compound  space group  system  method  remark  energy of substitution [eV]
CaZnIn5  No. 123  point defect Au_Zn, on 1 of 4 sublattice sites  DFT (PBEsol)  -  -0.74
Hf5TaC4N2  No. 164  point defect Zr_Hf (site 3 of 3), on 1 of 15 sublattice sites  PET-OMAD-S (machine-learned potential)  -  0.05
Ti2HgCl4  No. 2  point defect Br_Cl (site 2 of 2), on 1 of 16 sublattice sites  N12  doubtful: it includes the strain energy of another functional's geometry  0.53
LiInSi2O6  C2/c  Sb substituting for Si, 1 in 8  HSE06 hybrid DFT  doubtful: it includes the strain energy of another functional's geometry  6.84
La5Ni5Cu2  No. 12  point defect Sr_La (11-fold site), on 1 of 15 sublattice sites  r2SCAN+SOC  doubtful: it includes the strain energy of another functional's geometry  0.91
ZrTiTe4  No. 10  point defect Sn_Ti, on 1 of 4 sublattice sites  r2SCAN+D3(BJ)  -  2.40
Nb14ZnSn  P4/mmm  Zr substituting for Nb (site 1 of 5), 1 in 28  N12  doubtful: it includes the strain energy of another functional's geometry  0.57
Be2SnSiAs4  No. 82  point defect Cu_Be (site 2 of 2), on 1 of 10 sublattice sites  HSE06 hybrid DFT  doubtful: it includes the strain energy of another functional's geometry  1.34
alpha′-CoFe  -  point defect Ti_Co, on 1 of 16 sublattice sites  DFT (PBEsol)  doubtful  -0.41
YNi3Cu2  No. 191  point defect Co_Cu, on 1 of 12 sublattice sites  DFT (PBEsol)  -  0.32
CaCu2Ga3  No. 191  point defect Pt_Cu, on 1 of 12 sublattice sites  HSE06 hybrid DFT  -  -1.51
Ca3RhZn3  No. 2  point defect Ga_Zn (3-fold site), on 1 of 12 sublattice sites  rev-vdW-DF2  doubtful: it includes the strain energy of another functional's geometry  -0.55
Cu  Fm-3m  Rh substituting for Cu, 1 in 27  DFT-LDA  doubtful: it includes the strain energy of another functional's geometry  0.02
2H-NbS2  P63/mmc  Ru substituting for Nb, 1 in 8  r2SCAN+rVV10  doubtful: it includes the strain energy of another functional's geometry  1.17
CsRbSn2O3  No. 166  point defect S_O, on 1 of 12 sublattice sites  r2SCAN+D3(BJ)  doubtful: it includes the strain energy of another functional's geometry  2.03
SrAg2Al2  Cmme  Cd substituting for Al (4-fold site), 1 in 12  PET-MAD-S 1.6 (machine-learned potential)  -  0.07